r2SCAN meta-GGA gives the (0 1 0) surface plane of monoclinic MoO3 (space group Pc, monoclinic) (outermost layer O, subsurface MoO) a specific surface energy of 0.62 J m⁻².

r2SCAN with HSE06 band edges predicts that carbon incorporated on the nitrogen sublattice (C_N) in beta-SrNH has a no-phonon line energy for hole trapping by the defect in charge state -1 of 1.72 eV, a relaxation energy for hole capture in charge state -1 of 0.69 eV, an average phonon energy for hole capture in charge state -1 of 47 meV, a lower bound on the Huang–Rhys factor S for hole capture in charge state -1 of 14.9, a classical barrier height E_b for nonradiative h⁺ capture at q = -1 of 0.38 eV and a PL band maximum ħω_max for radiative capture of a VBM hole in charge state -1 of 1.03 eV.

HSE06 hybrid DFT gives aluminum incorporated on the silicon sublattice adjacent to a silicon antisite on the hafnium site (Al_Si–Si_Hf) in zircon-type HfSiO4 (remark: Al_Si–Si_Hf can rearrange into a lower defect; the host may rearrange around Al_Si–Si_Hf(+2); another spin is within 0.1 eV) a total spin moment for q = +2 of 3 Bohr magnetons.

r2SCAN meta-GGA gives the (4 0 -1) surface plane of monoclinic Cr5InSe8 (space group Cm, monoclinic) (outermost layer 2 Se, subsurface Cr and CrSe) a workfunction of 5.25 eV.

HSE06 hybrid DFT gives zirconium incorporated on the yttrium sublattice (Zr_Y) in rhombohedral Y2C3N6 (space group R-3c, rhombohedral) an E(−2/−3) - E_VBM of 5.18 eV and an E_CBM - E(−2/−3) of 0.04 eV.

r2SCAN meta-GGA predicts that a neutral Se vacancy in BaSe2O5 (space group P21/c) (site 4e at 0.19 0.61 0.74, Se-rich) has a defect formation energy (no ionic relaxation) of 8.16 eV and a change in total magnetization of 2 Bohr magnetons.

HSE06 hybrid DFT gives InGaSeS2 (space group Cmc21) a calculated single-layer band gap of 2.95 eV.

r2SCAN+rVV10 gives the (10-1) surface of La4PtTe2S (space group P2/m) (ending in La over PtTe) a workfunction of 3.34 eV.